{"formula": "β-Si3N4(0001) with 6.0 NH and 6.0 Si-H per nm²", "case": "etch step (*N)2(*NH)SiH + H2O(g) → (*N)(*NH)SiH(OH) + *NH (H2O breaking the Si-N back bond (to *N)), 1.50 nm² surface cell", "xc": "RPBE//r2SCAN+rVV10", "remark": "r2SCAN+rVV10 missed its lab check on barriers", "activation barrier (from the adsorbed state) [eV]": 1.39, "transition-state energy (relative to the separated reactants) [eV]": 1.43, "reverse barrier [eV]": 0.16, "overall barrier (largest rise from any state to a later one) [eV]": 1.43}
{"formula": "low-cristobalite SiO2(101) carrying 4.9 single silanol (≡Si–OH) sites per nm²", "case": "etch step (*O)3SiCl + H2O(g) → (*O)2SiCl(OH) + *OH (H2O breaking the Si-O back bond), 1.63 nm² surface cell", "xc": "HSE06-D3(BJ)//r2SCAN+rVV10 with a CCSD(T) cluster correction", "remark": "r2SCAN+rVV10 missed its lab check on barriers; a higher saddle may lie on the way", "activation barrier (from the adsorbed state) [eV]": 2.06}
{"formula": "dimer-reconstructed Ge(100)-(2×1) surface with each dimer atom capped by one Br", "case": "etch step F(g) → F (on its neighbour Ge), with none of the surface's bonds parted (the first reaction of F• near the Ge-Ge back bond of (*Ge)2GeBr2; once the site has reacted with 1 Br2), 1.28 nm² surface cell", "xc": "rev-vdW-DF2//r2SCAN+rVV10", "remark": "r2SCAN+rVV10 missed its lab check on barriers; a barrierless path may exist; another bond may react more easily; includes the strain of a crowded layer; one ligand starts as a bridge to another atom; semilocal DFT tends to lower or remove radicals' barriers; the etchant has already bound at the start; the saddle may be that of another motion", "activation barrier (from the start of the path) [eV]": 0.19, "transition-state energy (relative to the separated reactants) [eV]": -3.07}
{"formula": "chlorine-passivated Si(100)-2×1 surface with one chlorine atom on each dimer atom", "case": "etch step (*Si)2(*SiCl)SiCl + H2O(g) + H2O(g) → (*Si)2(*SiCl)Si(OH) + HCl(g) + H2O(g) (H2O replacing Cl, with a second H2O as the proton's relay), 1.18 nm² surface cell", "xc": "HSE06-D3(BJ)//r2SCAN+rVV10 with a ωB97M-V cluster correction", "remark": "r2SCAN+rVV10 missed its lab check on barriers", "activation barrier (from the start of the path) [eV]": 0.36}
{"formula": "hydroxylated m-HfO2(-111) (2.3 terminal OH nm⁻², 2.3 bridging OH nm⁻²)", "case": "reaction O-H* + GeI4 → O-GeI3* + HI (first ligand exchange), 1.31 nm² supercell", "xc": "RPBE//r2SCAN+rVV10", "remark": "r2SCAN+rVV10 missed its lab check on barriers; the saddle may be that of another motion", "activation barrier (largest rise from a minimum to a saddle) [eV]": 0.64, "transition-state energy (relative to the separated reactants) [eV]": 1.09, "reverse barrier (from an intermediate) [eV]": 0.35, "overall barrier (largest rise from any state to a later one, desorption included) [eV]": 1.09}
{"formula": "hydroxylated anatase TiO2(001) (4.7 terminal OH nm⁻²)", "case": "reaction O-TiF3* + H2O → O-TiF2(OH)* + HF (co-reactant's ligand exchange; following O-H* + TiF4 → O-TiF3* + HF; the grafted Ti is bonded to one O and one OH of the surface), 1.28 nm² surface cell", "xc": "ωB97M-V//r2SCAN+rVV10", "remark": "r2SCAN+rVV10 missed its lab check on barriers", "activation barrier (from the adsorbed state) [eV]": 0.88, "transition-state energy (relative to the separated reactants) [eV]": 0.17, "reverse barrier (from the adsorbed products) [eV]": 0.09, "overall barrier (largest rise from any state to a later one, desorption included) [eV]": 1.17}